We ran r2SCAN on r2SCAN+rVV10 geometries on one Xe atom in amorphous SiO2 of low density (remark: not checked against measurements; the glass is a bond-switching model; in some cells the top is approximate, as no saddle converged) and found that its energy barrier for permeation from the gas phase to the highest saddle point on the most favourable path through the glass, median across 5 simulation cells is 0.73 eV and its activation energy for diffusion, from the most stable site to the top of the easiest path through the glass (median of 5 cells) is 0.84 eV.